Computed values

Task: estimate the r2SCAN meta-GGA result for Cd₅ZnTe₄Se₂ (Cm, No. 8).
Answer: mean atomic volume 32 Å³/atom

Task: estimate the optB86b-vdW result for Rb₂PdCdHgCl₈ (Cm, No. 8) (remark: doubtful).
Answer: me* 2.55 m0

Task: estimate the DFT (PBEsol) result for Zr₄B₂TeSe (P6̄m2, No. 187).
Answer: electrical resistivity at 300 K 40 μΩ·cm

Q: What does DFT (PBEsol) give for Rb₂NbSeCl₅ (I4mm, No. 107) (remark: doubtful)?
A: The me* is 1.73 m0.

Q: What does DFT (PBEsol) give for Sc₃InBN₅ (Imm2, No. 44)?
A: The hole effective mass (harmonic mean over directions) is 0.673 m0.

Q: What does HSE06 hybrid DFT give for MoBr6 (R-3) (at 2 GPa)?
A: The calculated minimum vertical band gap is 0.573 eV.

Task: estimate the PET-OMat-S (machine-learned potential) result for PtAl (Pm-3m) (on the lattice of PtCu) (remark: without LO-TO splitting).
Answer: highest phonon wavenumber at q = 0 (without LO–TO splitting) 259 1/cm

Task: estimate the r2SCAN meta-GGA result for CaAuSi (Pmma).
Answer: formation energy from the elements -0.6 eV/atom

Task: estimate the OFR2 result for Zr₂Fe (Cmcm, No. 63).
Answer: D(E) averaged from about 0.2 eV below to about 0.2 eV above EF 0.834 states/eV per atom, spin polarisation of the electronic states near the Fermi level 16.55 % and largest atomic spin magnetic moment 0.841 Bohr magnetons

Task: estimate the SOGGA result for TaWV2C4 (P3m1).
Answer: calculated band gap 0.0 eV

Q: What does r2SCAN meta-GGA give for CuPbAsO₄ (P1̄, No. 2)?
A: The static dielectric constant is 13.

Task: estimate the HSE06 hybrid DFT result for Ga₃P₂As (Imm2, No. 44).
Answer: calculated minimum vertical band gap 2.298 eV

Task: estimate the LAK result for HfTaAlC (P6̄m2, No. 187) (remark: doubtful: it includes the strain energy of another functional's geometry).
Answer: formation energy from the elements -0.7 eV/atom

Task: estimate the HSE06 hybrid DFT result for Y₂IrSi (Amm2, No. 38).
Answer: lowest optical phonon frequency at Γ (imaginary shown as negative) 89.20 1/cm

Task: estimate the vdW-DF-cx result for AgPt (P4/nmm, No. 129).
Answer: lowest optical phonon frequency at Γ (imaginary shown as negative) 78.35 1/cm

Task: estimate the vdW-DF2 result for K₂CdBr₂Cl₂ (C2/m, No. 12).
Answer: hole effective mass (harmonic mean over directions) 1.458 m0, modulus of rigidity (Hill average) 8.47 GPa, Young's modulus E in the Hill approximation 22.19 GPa, largest normal-mode wavenumber at the simulation cell's Brillouin-zone center 219.3 1/cm, Hill-averaged Poisson ratio 0.309 and polycrystalline longitudinal sound velocity 3.148 km/s

Q: What does EV93 give for Pb₂SnSTe₂ (P3̄m1, No. 164)?
A: The calculated band gap is 0.6 eV.

Q: What does rVV10 give for In₄Se₅S (Cm, No. 8) (+1.2% uniaxial deformation along [010]) (remark: without LO-TO splitting)?
A: The highest phonon wavenumber at q = 0 (without LO–TO splitting) is 260 1/cm.

Task: estimate the WC result for BaPbS2 (Pm).
Answer: formation energy from the elements -1.3 eV/atom

Q: What does DFT (PBEsol) give for Sr2TiSnO6 (I4/m)?
A: The lowest optical phonon frequency at Γ (imaginary shown as negative) is -38.09 1/cm.

Q: What does r2SCAN+D3(BJ) give for beta-GaS (P63/mmc) (+1.2% shear strain between [1-100] and [0001])?
A: The lowest optical phonon frequency at Γ (imaginary shown as negative) is 21.47 1/cm.

Q: What does r2SCAN meta-GGA give for Mg₂BeSe₃ (Cc, No. 9) (keeping the Mg₂BeS₃ lattice)?
A: The lowest optical phonon frequency at Γ (imaginary shown as negative) is 52.08 1/cm.

Task: estimate the DFT (PBEsol) result for BeZn₃Se₃Te (R3m, No. 160).
Answer: mean atomic volume 22 Å³/atom

Q: What does r2SCAN meta-GGA give for Mg4Au4Al3Ga (P-43m)?
A: The mass density is 7.245 g/cc, the average nearest-neighbor distance is 2.672 Å, the a-axis lattice constant is 6.192 Å, the avg. distance from Ga to its 4 NNs is 2.709 Å and the avg. distance from Al to its 4 NNs is 2.672 Å.

Task: estimate the r2SCAN meta-GGA result for Cu₄S₃O (I4̄2m, No. 121) (under 2.5 GPa pressure).
Answer: a-axis lattice constant 4.579 Å, lattice constant c 11.69 Å, mass density 4.963 g/cc, average nearest-neighbor distance 2.086 Å, shortest Cu–X distance (X in the first shell) 2.001 Å and maximum distance from Cu to its first-shell neighbors 2.294 Å

Task: estimate the PET-OMAD-S (machine-learned potential) result for CdHgZn₂S₄ (P4̄2m, No. 111) (under +1.8% shear between [110] and [001]) (remark: without LO-TO splitting).
Answer: highest phonon wavenumber at q = 0 (without LO–TO splitting) 302 1/cm

Task: estimate the DFT-LDA result for Hf₂TiAlC₄ (Pmmm, No. 47).
Answer: formation energy from the elements -0.5 eV/atom

Q: What does MACE-MPA-0 (machine-learned potential) give for Mo₃WIr₂Cu₂ (C222, No. 21)?
A: The transverse elastic wave velocity in the polycrystal is 2.633 km/s and the θD from the mean sound velocity is 361.7 K.

Q: What does HSE06+D3 give for tellurium disulfide (TeS₂) (R3̄m, No. 166) (+2.4% uniaxial deformation along [112̄0])?
A: The lattice constant c is 18.34 Å, the mass density is 4.156 g/cc, the average nearest-neighbor distance is 2.652 Å, the shortest S–X distance (X in the first shell) is 2.652 Å, the maximum distance from S to its first-shell neighbors is 2.665 Å and the average transverse strain is -0.631 %.

Task: estimate the HSE06 hybrid DFT result for BeCd2ZnTe4 (R3m) (+2% biaxial strain in the (0001) plane).
Answer: a-axis lattice constant 4.479 Å, lattice constant c 43.11 Å, mass density 5.385 g/cc, average nearest-neighbor distance 2.640 Å, shortest Be–X distance (X in the first shell) 2.417 Å and maximum distance from Be to its first-shell neighbors 2.672 Å

Q: What does HSEsol+SOC give for yttrium dialuminide (YAl₂) (P6₃/mmc, No. 194) (remark: doubtful: the average over energy may be far from the value at the Fermi level itself, and can even change the other way)?
A: The D(E) averaged from about 0.4 eV below to about 0.4 eV above EF is 0.470 states/eV per atom.

Q: What does DFT (PBEsol) give for MgHgZnS3 (Cm) (remark: doubtful)?
A: The mean electronic dielectric constant ε∞ is 6.261, the lattice thermal conductivity (κxx + κyy + κzz)/3 at 300 K is 3.237 W/(m·K), the isotopically pure lattice thermal conductivity κ_pure at 300 K, averaged over x, y and z is 3.282 W/(m·K) and the n_avg (long-wavelength limit, mean over directions) is 2.502.